With r2SCAN on r2SCAN+rVV10 geometries, we obtain for the reaction Si-C + CH3OH → Si-OCH3 + H-C of one molecule with one Si-C bond in amorphous SiOCN with 11% H (modelled as Si40O40N18C10H14) (at one 1.84 Å bond picked as typical, with the attacked Si bonded to 1 O and 3 C, and the leaving C to 2 H and 2 Si at angles of 105°, 109° and 114° to the bond) (remark: not checked against measurements; the glass is a bond-switching model) an energy of the pre-reaction complex relative to the gas-phase molecule and the bare glass of -0.45 eV. Calculations on the reaction W-O + NH3 → W-NH2 + H-O of one molecule with one W-O bond in glassy WO₃ (at a typical 1.69 Å W–O bond, attacked W bonded to 6 O, leaving O bonded to 1 W) with rev-vdW-DF2 on r2SCAN+rVV10 geometries (remark: not checked against measurements; a learned potential made the glass; other bonds change too; its cells are open ones, with large voids; the search is unsure in glasses with a metal) yield an energy of the pre-reaction complex relative to the gas-phase molecule and the bare glass of -1.21 eV. With r2SCAN+rVV10, we obtain for the reaction Ge-Ge + H2O → Ge-OH + H-Ge of one molecule with one Ge-Ge bond in glassy GeSe (attack on Ge bonded to 2 Se and 2 Ge at one representative 2.47 Å bond, displacing Ge bonded to 2 Se and 2 Ge at 91°, 102° and 151° to the breaking bond) (remark: not checked against measurements; a learned potential made the glass) an energy of the pre-reaction complex relative to the gas-phase molecule and the bare glass of -0.53 eV. Calculations on the reaction As-As + HF → As-F + H-As of one molecule with one As-As bond in glassy As₂Se₃ (single As–As bond (2.57 Å) chosen for a low TS energy, attacked As with 2 Se and 1 As neighbours, leaving As with 2 Se and 1 As neighbours at angles of 93° and 104° to the bond) with rev-vdW-DF2 on r2SCAN+rVV10 geometries (remark: not checked against measurements; a learned potential made the glass) yield an energy of the pre-reaction complex relative to the gas-phase molecule and the bare glass of -0.31 eV. Calculations on the reaction Ta-N + H2S → Ta-SH + H-N of one molecule with one Ta-N bond in glassy Ta₃N₅ (reaction at one typical 2.09 Å bond, where the attacked Ta has 5 N ligands and the departing N binds 4 Ta at 97°, 99° and 148° to that bond) with PBE0-D3(BJ) on r2SCAN+rVV10 geometries (remark: not checked against measurements; a learned potential made the glass; other bonds change too; the search is unsure in glasses with a metal) yield an energy of the pre-reaction complex relative to the gas-phase molecule and the bare glass of 1.15 eV. With PBE0-D3(BJ) on r2SCAN+rVV10 geometries, we obtain for the reaction Si-H + HBr → Si-Br + H2 of one molecule with one Si-H bond in hydrogenated amorphous silicon carbide (SiC:H) with 42% H (modelled as Si40C44H60) (at one 1.48 Å bond picked as typical, with the attacked Si bonded to 1 H, 1 C and 2 Si, and the leaving H to 1 Si) (remark: not checked against measurements; the glass is a bond-switching model; other bonds change too; the molecule is no longer intact at the start; includes a lasting rearrangement of the glass) an energy of the pre-reaction complex relative to the gas-phase molecule and the bare glass of -0.30 eV. With PBE0-D3(BJ) on r2SCAN+rVV10 geometries, we obtain for the reaction Al-O + NH3 → Al-NH2 + H-O of one molecule with one Al-O bond in amorphous Al3O3N (at one 1.98 Å bond picked for a low transition state, with the attacked Al bonded to 4 O and 1 N, and the leaving O to 3 Al at angles of 89° and 138° to the bond) (remark: not checked against measurements; a learned potential made the glass; other bonds change too; the search is unsure in glasses with a metal) an energy of the pre-reaction complex relative to the gas-phase molecule and the bare glass of 0.24 eV.